Calculated properties

According to HSE06 hybrid DFT, Zn3Se2S (Cc) has a calculated band gap Eg of 2.59 eV.